DFT results

Crystal  Space group  Theory  Result
C₅H₄ClNO  Fdd2  r2SCAN+rVV10 shifted to the HSE06 gap  refractive index at 589 nm (along a) 1.90; refractive index at 589 nm (along b) 1.99; refractive index at 589 nm (along c) 1.59
MgCuAu₄  C2/m  r²SCAN  bulk modulus 129 GPa
La2CoScO6  Fm-3m  r2SCAN+U  electrons per atom (filled shells, La 5d) 1.1; band centre from the valence band top (filled shells, La 5d) -2.88 eV; electrons per atom (filled shells, La 4f) 0.2; band centre from the valence band top (filled shells, La 4f) -1.88 eV; electrons per atom (filled shells, Co 3d) 7.1; band centre from the valence band top (filled shells, Co 3d) -1.93 eV
Li5ThO5  C2/m  r²SCAN  states at Fermi level with spin-orbit coupling 0.28 per eV per atom